DFT results

| Crystal | Method | Remark | Shortest adsorbate-to-substrate Ti–Si bond distance [angstrom] | Shortest adsorbate-to-substrate N–Ti bond distance [angstrom] | r_max(Ti–N), adsorbate-internal bonds [angstrom] | r_max(C–N), adsorbate-internal bonds [angstrom] |
|---|---|---|---|---|---|---|
| Ti(N(CH3)2)4 adsorbed on Si-terminated TiSi(210) (axes b < c < a) | rev-vdW-DF2 | some starts fell apart, so it may be short-lived | 2.62 | 2.13 | 2.33 | 1.48 |